A Ga atom (bonded to 5 O at 1.88 to 2.03 Å) in low-density amorphous InGaZnO<sub>4</sub> (4.75 g/cm³) (defect-free quenched configuration #3) was studied in LAK on r2SCAN geometries (remark: such values missed their lab check; a learned potential made the glass), where its ⁷¹Ga C_Q equals -14.7 MHz.